Simulation summary

MgIn2Se2Te2 (C2) was studied in SevenNet-0 (machine-learned potential), where its incompressibility equals 23 GPa.
Within r²SCAN, AlIrO4 (Pmmm) (Pmmm chemical order, 0% hetero-pairs) is found to have a magnetization M of 0.1 μ_B/atom.